r2SCAN on HSE06 geometries run on α-quartz SiO₂ (space group P3₂21, #154), Mg at the Si position paired with F at the O position, charge 0, spin 1/2, about C1 symmetry, nucleus: O with 2 Si at 1.60 to 1.62 Å, 2.56 Å from the atom with the most spin (remark: HSE06, which gave the structure, may spread the hole too far) finished: quadrupole coupling eQVzz/h of ¹⁷O = -4.69 MHz, net spin on the atom (in its Voronoi cell) = 0.043 electrons
r2SCAN run on amorphous multicomponent oxide with In, Ga and Zn cations in a mole ratio of 4:1:1, O atom (bonded to 2 In, 1 Ga and 1 Zn; 3.50 Å from the defect) at interstitial H (charge -1; as a hydroxyl; nearest metals In at 2.3 Å, Zn at 2.4 Å, In at 2.6 Å, In at 2.7 Å and In at 3.4 Å) (remark: not checked against measurements; a learned potential made the glass; it may ionize in a larger cell; metals trap two of the electrons, and in HSE06 such forms are almost never as stable as charge +1; includes a lasting rearrangement of the glass; without the cell's charged background, about 0.2 eV higher per unit of positive charge; with the core hole its sign may differ) finished: initial-state O 1s binding-energy shift (relative to its element's mean in the defect-free film) = -0.22 eV, initial-state O 1s binding-energy shift (relative to the same atom without the defect) = -0.35 eV
harmonic transition-state theory on optB88-vdW//rev-vdW-DF2 run on reaction Ru(EtCp)2* + O* → Ru(cyclo[C(CH2CH2)CHCHCHCH])(EtCp)* + OH* on Ru(10-11) (remark: the same calculation in rev-vdW-DF2 missed its lab check on barriers) finished: log10 of the forward rate constant in s⁻¹ (200 °C, per site at unit coverages) = -3.8, log10 of the forward rate constant in s⁻¹ (300 °C, per site at unit coverages) = -1.0, log10 of the forward rate constant in s⁻¹ (400 °C, per site at unit coverages) = 0.9, log10 of the backward rate constant in s⁻¹ (300 °C, per site at unit coverages) = -16.7
transition-state theory on optB88-vdW//r2SCAN+rVV10 run on Cu2O(100) with 5.6 bridging OH per nm² (a model of copper's native oxide), reaction AcOH → OAc* + H* (by O-H scission; AcOH = acetic acid), 1.43 nm² cell, gas at 10 Pa (remark: r2SCAN+rVV10 missed its lab check on sticking probabilities; with estimated vibrations) finished: log10 of the rate constant of the reaction from the adsorbed state in s⁻¹ (250 °C) = 8.1
PBEsol run on TiO₂:Gd (rutile, 2 Gd_Ti + 1 V_O in 12 f.u.), space group P1, lowest-energy configuration sampled, fully relaxed at zero pressure, a ≤ b in the parent rutile frame (remark: the same calculation in r2SCAN+rVV10 missed its lab check; the rutile cell is partly reconstructed; the rutile cell can't hold a distortion that may lower it; the cell is polar, so this may be a frozen ferroelectric's response; undoped rutile TiO2 comes out much too soft) finished: soft-mode frequency along a = 269 cm-1, soft-mode frequency along b = 40 cm-1, soft-mode frequency along c = 68 cm-1, soft-mode share of the ionic permittivity along a = 0.08, soft-mode share of the ionic permittivity along b = 0.23, soft-mode share of the ionic permittivity along c = 0.14
HSE06 on r2SCAN+rVV10 geometries run on Al,Ce-codoped m-ZrO₂ (P21/c), 6.25% Al and 3.12% Ce per cation site, compensating V_O on 1.56% of O sites, σ = 0, single SQS configuration, Zr₂₉Al₂CeO₆₃ (remark: not checked against measurements) finished: highest filled level relative to the polar Pca21 phase's (aligned at the anions) = -0.06 eV, lowest empty level relative to the polar Pca21 phase's (aligned at the anions) = 0.38 eV
RPBE//rev-vdW-DF2 run on elementary step CH₃NH* + * → CH₂NH* + H* on RuAl(100) with Al termination (remark: not checked against measurements) finished: reaction energy (each species adsorbed separately) = 0.66 eV
transition-state theory on r2SCAN+rVV10 run on (0001) face of beta-Si₃N₄ carrying 6.0 OH and 6.0 NH groups per square nanometer, etch step (*N)2(*NH)SiF + HF(g) + NH3(g) → (*N)(*NH)SiF2 + *NH + NH3(g) (HF breaking the Si-N back bond (to *N), with NH3 as the proton's relay), in-plane cell area of 1.50 nm² (remark: this method missed its lab check on barriers; the products lie above the transition state; the surface is metastable, as it has a lower form) finished: log10 of the rate constant of crossing the barrier in s⁻¹ (from the adsorbed state, 25 °C) = -5.1, log10 of the rate constant of crossing the barrier in s⁻¹ (from the adsorbed state, 250 °C) = 2.5, log10 of the rate constant of crossing the barrier in s⁻¹ (from the adsorbed state, 600 °C) = 6.5
ωB97X-D3(BJ) run on reactant complex of the gas-phase ligand exchange WH2Cp2 + Al(CH3)3 → WH2(CH3)Cp + Al(CH3)2Cp, multiplicity: singlet finished: entropy at 298 K and 1 bar relative to the separated reactants = -196.1 J/(mol K), W-Al distance (additional bond between the two reactants) = 2.94 Å, W-Al Mayer bond order (additional bond between the two reactants) = 0.26, H-Al distance (additional bond between the two reactants) = 2.04 Å, H-Al Mayer bond order (additional bond between the two reactants) = 0.17, total Hirshfeld charge on the first reactant's atoms = 0.41 e
r2SCAN+rVV10 run on rearranged configuration of the OH-covered amorphous Al₂O₃ surface after exchange of 1.8 OH groups per nm² for Br, reaction OH(surface) + HBr(g) → Br(surface) + H2O(g), cell area 1.11 nm² (remark: not checked against measurements; a rebuilt layer, which a real surface needn't reach; one patch of a glass that a learned potential made) finished: mean reaction energy (from zero up to this coverage) = -0.23 eV, mean reaction energy (from 0.9 per nm² up to this coverage) = -0.08 eV
detailed balance with unit sticking on rev-vdW-DF2 run on adsorbed C₂H₄ on Co/Si-terminated CoSi₂(110) (remark: this method missed its lab check on binding energies) finished: log10 of the desorption rate constant in s⁻¹ (200 °C) = 2.6, log10 of the desorption rate constant in s⁻¹ (300 °C) = 5.1, log10 of the desorption rate constant in s⁻¹ (400 °C) = 6.8
r2SCAN ΔSCF run on amorphous InGaZnO4 (cooled at 270 K/ps), In atom (with a share of the trapped electrons; neighbours O at 2.16, 2.20, 2.25 and 2.30 Å; nearest metal Zn at 2.64 Å; 5.22 Å from the defect) at interstitial H (charge -1; as a hydroxyl; nearest metals Ga at 2.5 Å, Ga at 2.6 Å, Zn at 2.6 Å, Ga at 2.8 Å and Zn at 2.9 Å) (remark: not checked against measurements; a learned potential made the glass; it may ionize in a larger cell; metals trap two of the electrons, and in HSE06 such forms are almost never as stable as charge +1; without the cell's charged background, about 0.2 eV higher per unit of positive charge) finished: core-level In 3d binding-energy shift (relative to its element's mean in the defect-free film) = -0.73 eV